Simulation summary

trigonal Sn₂Sb₂Se₅ (space group P3̄m1, trigonal) by derived from HSE06, and from the study of doping limits (r2SCAN+rVV10, against HSE06's band edges) → doping-limit window width 0.08 eV
tetragonal SrCuO₂ by r2SCAN+U → atomic volume 13.2 Å³/atom
tetragonal PbCu₁₆B₁₄PoSe₃₂ (space group I4̄, tetragonal) by r2SCAN → magnetic moment per atom 0.00 μB/atom
orthorhombic Ta₃ZnN (space group Cmcm, orthorhombic) by r2SCAN → magnetic moment per atom 0.00 μB/atom